{"compound": "trigonal Cd₂ZnSeTe₂", "space_group": "P3m1", "method": "r²SCAN", "theoretical largest eigenvalue gap in the neighborhood of the Fermi level [eV]": 0.585, "theoretical energy separation between the highest filled and lowest empty states [eV]": 0.585}
{"compound": "tetragonal Zr₂TiNi(110) surface", "space_group": "P4mm", "system": "8.7 Å thick film", "method": "AM05", "surface energy σ [J m-2]": 1.92}
{"compound": "orthorhombic HfZr₂TiSi₈", "space_group": "Amm2", "system": "neutral antisite Hf on the Zr sublattice, 36-atom supercell", "method": "r²SCAN", "mean radial displacement of the defect's first coordination shell (positive outward) [angstrom]": -0.009, "max. displacement of host atoms [angstrom]": 0.012}
{"compound": "IrPt", "system": "(001) film, about 8 Å thick, with Rh for the outermost Ir", "method": "TM", "DOS near EF (about ±0.2 eV) [states/eV per atom]": 1.347}
{"compound": "Rb2LiVS4", "space_group": "Fddd", "system": "Ti substituting for V, 1 in 4", "method": "GGA-PBEsol", "remark": "doubtful: the moment doesn't fit the electron count, so bands are partly filled on this k-mesh", "net spin magnetic moment per cell [μ_B]": 0.642, "highest spin magnetic moment among all atomic sites [μ_B]": 0.084}
{"compound": "monoclinic Sr₂FeNbO₆ (strontium iron niobate)", "space_group": "P2₁/c", "system": "neutral antisite Nb on the Fe sublattice, 40-atom supercell", "method": "r2SCAN+rVV10", "remark": "not the ground state", "net spin magnetic moment per cell [μ_B]": 13, "highest spin magnetic moment among all atomic sites [μ_B]": 3.842}
{"compound": "tetragonal MgAg₂TiS₄(100) surface", "space_group": "I4̄", "system": "5.6 Å thick film", "method": "r²SCAN", "electron affinity (EA) [eV]": 4.08}
{"compound": "orthorhombic Rh₂Si(100) surface", "space_group": "Pnma", "system": "5.4 Å thick film", "method": "r²SCAN", "surface energy σ [J m-2]": 2.34}
{"compound": "orthorhombic MgAl₂O₄ (magnesium aluminate)", "space_group": "Cmcm", "system": "Se-for-Al substitution, 1 out of 12", "method": "r²SCAN", "energy of substitution [eV]": 10.23}
{"compound": "rhombohedral Hf₃SSe₂Te₃", "space_group": "R3", "method": "BEEF-vdW", "DOS near EF (about ±0.2 eV) [states/eV per atom]": 0.155}
{"compound": "trigonal Hg₅ZnS₃Se₃", "space_group": "P3m1", "system": "Sb-for-S substitution (site 3 of 3), 1 out of 9", "method": "r²SCAN", "unit-cell edge length a [angstrom]": 4.221, "cell length c [angstrom]": 21.05, "average distance from the impurity site to the 4 nearest atoms [angstrom]": 2.667, "change in cell volume per atom [%]": 1.671}
{"compound": "orthorhombic Pb₂SnS₃(001) surface", "space_group": "Pmmn", "system": "11.8 Å thick film", "method": "GGA-PBEsol", "ionization energy [eV]": 4.26}
{"compound": "rhombohedral Ta₃Mo₅", "space_group": "R3m", "system": "neutral antisite Ta on the Mo sublattice (site 1 of 5), 32-atom supercell", "method": "r²SCAN", "mean radial displacement of the defect's first coordination shell (positive outward) [angstrom]": 0.023, "max. displacement of host atoms [angstrom]": 0.035}
{"compound": "La2OS2", "system": "(010) film, about 8 Å thick (on the ordered crystal's own axes)", "method": "HSE", "ionization energy [eV]": 5.29}
{"compound": "rhombohedral AsP", "space_group": "R3̄m", "method": "LDA", "DOS near EF (about ±0.2 eV) [states/eV per atom]": 0.136}
{"compound": "ZrTiMoCu", "space_group": "F-43m", "system": "Hf substituting for Ti, 1 in 8", "method": "HSE", "remark": "doubtful: it includes the strain energy of another functional's geometry", "energy of substitution [eV]": 0.00}
{"compound": "monoclinic ZnAl₄O₇", "space_group": "C2/c", "method": "r²SCAN", "theoretical largest eigenvalue gap in the neighborhood of the Fermi level [eV]": 4.696, "theoretical energy separation between the highest filled and lowest empty states [eV]": 4.696}
{"compound": "cubic PtZn₃", "space_group": "Pm3̄m", "method": "HSE", "DOS near EF (about ±0.4 eV) [states/eV per atom]": 0.239}
{"compound": "MoCr2", "space_group": "P63/mmc", "system": "(10-10) surface, 8.2 Å film", "method": "r²SCAN", "remark": "doubtful: the cells may differ in a second way, such as a distortion that only some of them made, so their differences needn't come from the stated change", "mean nearest-neighbor separation [angstrom]": 2.361, "slab thickness d between the centres of the outermost atoms [angstrom]": 6.970, "minimum distance between any two atoms [angstrom]": 2.021}
{"compound": "tetragonal Ba₄As₂O(100) surface", "space_group": "I4mm", "system": "12.6 Å thick film", "method": "r²SCAN", "ionization energy [eV]": 2.21}
{"compound": "monoclinic Ga₄Al₂N₃P₃", "space_group": "P2", "system": "Si-for-Al substitution (site 1 of 2), 1 out of 8", "method": "r²SCAN", "theoretical energy separation between the highest filled and lowest empty states [eV]": 0.000}
{"compound": "trigonal NaAcFeH₆", "space_group": "P3m1", "system": "neutral H interstitial, 27-atom supercell", "method": "GGA-PBEsol", "net spin magnetic moment per cell [μ_B]": 0.999, "highest spin magnetic moment among all atomic sites [μ_B]": 0.215}
{"compound": "hexagonal YPd₆Sb₄", "space_group": "P6̄m2", "system": "neutral interstitial Xe atom, 33-atom supercell", "method": "r2SCAN+D3(BJ)", "DOS near EF (about ±0.4 eV) [states/eV per atom]": 0.382}
{"compound": "Pd3Se", "space_group": "I-4", "method": "r²SCAN", "ΔHf [eV atom⁻¹]": -0.17}